First-principles data

AgAtCl$_{2}$ (space group C2/m); r2SCAN+rVV10; distance between the nearest astatine and chlorine atoms: 2.66 Å; distance between the nearest silver and chlorine atoms: 2.74 Å